PBEsol ΔSCF on r²SCAN+rVV10 geometries gives a surface Ga atom (bonded to 3 As, and to Co of the adsorbate; 0.3 Å below the adsorbate-free surface's top heavy atom) beside intact adsorbed CoCp(CO)2 on bare GaAs(110) (coverage 0.74 per nm²) (remark: its lab check passed, but had no case like this; its calibration, in a metal, may not carry over) a binding energy Eb of the gallium 2p3/2 level with respect to the vacuum level of the surface without adsorbates (calibrated to one measured line) of 1121.78 eV.